Computed values

r²SCAN gives the neutral point defect V_Pd (site 1 of 2) in MgPtPd4 in Cmmm (36-atom cell) a density of states within about 0.4 eV of the Fermi level of 0.871 states/eV per atom.
rev-vdW-DF2+U predicts that the point defect Te_Cu in T′-phase La2CuO4 (1 in 5) (remark: doubtful: the average over energy may be far from the value at the Fermi level itself, and can even change the other way) has a density of states within about 0.4 eV of the Fermi level of 0.192 states/eV per atom.